vdW-DF2 run on HfCp(NMe2)3 adsorbed on bare NiAl(110), coverage 1.08 per nm², intact finished: shortest interfacial N-Al bond, adsorbate N to substrate Al = 2.18 Å
rev-vdW-DF2 run on NH adsorbed on Al-terminated Al3Ta(110) finished: nearest-neighbour N_ads–Al_surf distance = 1.86 Å, nearest-neighbour N_ads–Ta_surf distance = 2.38 Å, d(N–H) in the adsorbate = 1.02 Å
rev-vdW-DF2 run on N(CH3)2 adspecies on the Al termination of CuAl2(001) (theta phase) finished: nearest-neighbour N_ads–Al_surf distance = 2.03 Å, d(C–H) in the adsorbate = 1.10 Å, d(C–N) in the adsorbate = 1.49 Å